compound & symmetry & case & experimental value & method & remark & result \\
\hline
tin diselenide & I-42d & - & SnSe2 (P-3m1): band gap 1.03 eV (n-type) & HSE & - & calculated bandgap energy 2.32 eV \\
Cd2ZnSeSTe & C2 & - & - & GGA-PBEsol & - & CBM effective mass 0.07 m0 \\
CsRbNaAlH6 & F-43m & +1% (001) biaxial strain & - & GGA-PBEsol & - & average volume per atom 14.7 A^3/atom \\
TiSTe & P-6m2 & P = 6 GPa & - & rVV10 & - & mean density of states in a window of roughly ±0.2 eV centred on EF 0.838 states/eV per atom; spin polarization near the Fermi level 24.35 %; largest atomic spin magnetic moment 0.198 μ_B \\
IrPdAl4 & C2/m & - & - & MS0 & - & formation enthalpy -0.73 eV atom⁻¹ \\
Li3ReO4 & I-42m & at 10 GPa & - & HSEsol+SOC & - & average volume per atom 9.2 A^3/atom \\
germanium diphosphide & Pa-3 & P = 4 GPa & - & r²SCAN & - & lowest q = 0 optical phonon frequency ν_opt (minus sign if imaginary) 99.83 1/cm \\
AgHgPS4 & Pc & - & - & GGA-PBEsol & - & formation enthalpy -0.24 eV atom⁻¹ \\
NaAgGa2S4 & I-42m & - & - & GGA-PBEsol & - & elastic modulus C33 96.55 GPa; elastic modulus C44 15.92 GPa; Hill-averaged Poisson ratio 0.363 \\
gold silver sulfide (AuAgS4) & P2/c & - & - & r²SCAN & - & mass density 5.747 g cm⁻³; average nearest-neighbor distance ⟨dNN⟩ 2.188 angstrom; unit-cell edge length a 8.046 angstrom; unit-cell edge length b 4.242 angstrom; cell length c 8.648 angstrom; interaxial angle β in the conventional cell 122.0 deg \\
In3GaN2SbP & Cm & - & - & GGA-PBEsol & - & incompressibility 81 GPa \\
lithium rhodium selenide (LiRhSe2) & R3m & - & - & GGA-PBEsol & - & CBM effective mass 0.48 m0 \\
LiY2AuO2Te2 & P-4m2 & +2.4% axial strain along [100] at fixed cross-section & - & SCAN & doubtful: the cell isn't fully relaxed & calculated bandgap energy 0.68 eV \\
silver magnesium aluminum sulfide (AgMg2AlS4) & I-42m & - & - & GGA-PBEsol & - & lowest q = 0 optical phonon frequency ν_opt (minus sign if imaginary) 60.27 1/cm; average ε∞ 5.026; lattice thermal conductivity parallel to c (300 K) 3.716 W/(m K); direction-averaged n(0) 2.242; extraordinary minus ordinary refractive index -0.070 \\
intermetallic TiCuAl & Imma & - & - & MACE-MPA-0 (machine-learned potential) & - & formation enthalpy -0.33 eV atom⁻¹ \\
Cd2GeS4 & I-42m & - & - & GGA-PBEsol & - & orientationally averaged effective hole mass (harmonic average) 0.879 m0 \\